DFT results

* monoclinic Cu2SiS3 [Cc], (010) surface: r2SCAN+rVV10 γ_surf 0.7 J/m2
* (011) ReBi16Lu15O48 surface [P1, No. 1]: DFT-r2SCAN γ_surf 0.8 J/m2
* (10-12) Zn2Rh3Ti surface [P-3m1, No. 164]: r2SCAN+rVV10 γ_surf 2.4 J/m2
* As4Te4 [P21/c], (11-1) surface: r2SCAN+rVV10 γ_surf 0.2 J/m2